Calculated properties

Calculations on a neutral Cl monovacancy (next to 1 Mn) in Cl4Fr2Mn [I4/mmm] (28-atom supercell, elemental reference states) with r2SCAN yield a formation energy of 4.52 eV. Calculations on neutral F in an interstitial position in MgPbSe2 [P-1] (32-atom supercell, elemental reference states) with vdW-DF3-opt2 (remark: doubtful: it includes the strain energy of another functional's geometry) yield a formation energy of -2.93 eV. With HSE06, we obtain for a neutral I self-interstitial in CuIO6Sr [P312] (27-atom supercell, elemental reference states) (remark: doubtful: two programs disagree under PBEsol) a formation energy of 1.55 eV. With HSE06, we obtain for a neutral Sr monovacancy in AsGeRu2Sr [I4mm] (25-atom supercell, elemental reference states) (remark: doubtful: it includes the strain energy of another functional's geometry) a formation energy of 3.96 eV. Calculations on neutral antisite Zr on the Sn sublattice in MnSn2Zr6 [P-62m] (27-atom supercell, elemental reference states) with OFR2 (remark: doubtful: it includes the strain energy of another functional's geometry) yield a formation energy of 1.83 eV. Calculations on a neutral Ti vacancy in 3R-LiTiS2 [R-3m] (52-atom cell, from the pure elements) with r²SCAN+rVV10 yield a formation energy of 2.99 eV. With MACE-MPA-0 (machine-learned potential), we obtain for a neutral U monovacancy in B4RuU [Cmmm] (24-atom supercell, elemental reference states) a formation energy of 4.51 eV. Calculations on neutral H in an interstitial position in Si3Sn2 [Cm] (30-atom supercell, Si-rich conditions) with r2SCAN yield a formation energy of 1.24 eV. Calculations on a neutral Pt vacancy (8-fold site) in SrPt5 [P6/mmm] (36-atom cell, Sr-rich) with PET-OMAD-S (machine-learned potential) yield a formation energy of 1.46 eV. Calculations on a neutral Ag monovacancy (site 1 of 2) in Ag2AlCuSe4 [I-4] (32-atom supercell, elemental reference states) with PBEsol yield a formation energy of 1.12 eV. Calculations on neutral antisite Pb on the Te sublattice (next to 3 K, 1 Pb and 2 Zr) in K2PbTe4Zr [P2/m] (32-atom supercell, elemental reference states) with LDA (remark: doubtful: it includes the strain energy of another functional's geometry) yield a formation energy of 2.57 eV. Calculations on a neutral Na monovacancy in Ba3Bi2Na3P [P31m] (27-atom supercell, elemental reference states) with PBEsol yield a formation energy of 1.25 eV. Calculations on neutral antisite Sc on the Al sublattice in AlGaN3Sc [Cmc21] (24-atom supercell, elemental reference states) with PBEsol yield a formation energy of -0.20 eV. With BLYP, we obtain for a neutral Sr monovacancy in CuMg3Sr [P21/m] (60-atom supercell, elemental reference states) (remark: doubtful: it includes the strain energy of another functional's geometry) a formation energy of 1.47 eV. With HSE06, we obtain for neutral antisite Ni on the Sn sublattice in Ni2Sc5Sn [Fmmm] (32-atom supercell, elemental reference states) (remark: doubtful: it includes the strain energy of another functional's geometry) a formation energy of 1.27 eV. Calculations on a neutral B monovacancy (site 1 of 3) in Al2B3Ga2P7 [Cm] (42-atom supercell, elemental reference states) with r2SCAN yield a formation energy of 2.76 eV. Calculations on a neutral Ba monovacancy in Ba2CuFO2 [R-3m] (42-atom supercell, elemental reference states) with SevenNet-0 (machine-learned potential) yield a formation energy of 4.80 eV. Calculations on a neutral Hf monovacancy (site 1 of 2) in Hf2N4NbTi [I-4m2] (32-atom supercell, elemental reference states) with HSE06 (remark: doubtful: it includes the strain energy of another functional's geometry) yield a formation energy of 2.33 eV. With r2SCAN, we obtain for a neutral He interstitial in Ti2AgAl3 [R-3m] (24-atom cell, from the pure elements) (remark: doubtful) a formation energy of 2.76 eV. Calculations on a neutral Cd self-interstitial in As3CdCsZn3 [Pmm2] (32-atom supercell, elemental reference states) with PBEsol (remark: doubtful) yield a formation energy of 1.93 eV. Calculations on neutral antisite Si on the Ti sublattice (site 3 of 3) in C6HfSi2Ti3 [P3m1] (48-atom supercell, elemental reference states) with MACE-MPA-0 (machine-learned potential) yield a formation energy of 0.66 eV. With PBEsol, we obtain for a neutral Si monovacancy (site 7 of 8) in CSi8Sn [Cm] (30-atom supercell, elemental reference states) (remark: doubtful: a reported test of magnetic order or of stability may not show what is said of it) a formation energy of 1.01 eV. Calculations on a neutral Sr monovacancy in SiSrZn [P63/mmc] (24-atom supercell, elemental reference states) with HSE06 (remark: doubtful: it includes the strain energy of another functional's geometry) yield a formation energy of 3.67 eV. Calculations on a neutral Sb monovacancy in SSbTi2 [R3m] (52-atom supercell, elemental reference states) with r²SCAN+D3(BJ)-ATM (remark: doubtful) yield a formation energy of 2.18 eV.